DFT results

Within PBE, zinc-blende ZnS (F-43m) (+2.4% biaxial strain in the (001) plane, other dimensions held) is found to have a static dielectric constant of 10. When unstrained ZnS (cubic, F-43m) is measured, the static permittivity is 8.2 (single crystal, free (constant stress)).